## ruthenium lead silicide (Ru4PbSi3) (R3)
r²SCAN results
enthalpy of formation: -0.22 eV atom⁻¹

## PtNiGeSi (P21/m)
optB88-vdW results
remark: doubtful: it includes the strain energy of another functional's geometry
enthalpy of formation: -0.37 eV atom⁻¹

## ScNbSn4 intermetallic (F222)
PBE results
remark: doubtful: it includes the strain energy of another functional's geometry
enthalpy of formation: -0.24 eV atom⁻¹

## yttrium scandium aluminum oxide (YScAl2O6) (P2_1/c)
revTPSS results
remark: doubtful: it includes the strain energy of another functional's geometry
enthalpy of formation: -3.12 eV atom⁻¹

## tantalum tungsten oxide (TaWO4) (Cmmm)
rSCAN results
remark: doubtful: it includes the strain energy of another functional's geometry
enthalpy of formation: -2.40 eV atom⁻¹

## GeSiS2Se2 (C2)
PET-OMat-S (machine-learned potential) results
remark: doubtful: it relaxed to a cell whose proportions differ from the given one's by over 8%
enthalpy of formation: -0.41 eV atom⁻¹

## H1 O2 Sc1 (P6_3/mmc)
r2SCAN+D3(BJ) results
enthalpy of formation: -2.81 eV atom⁻¹
experimental value: H1 O2 Sc1 (orthorhombic): formation enthalpy -1093.3 kJ/mol (298 K)

## Cu4BiAs3S4 (Pm)
PBEsol results
enthalpy of formation: -0.16 eV atom⁻¹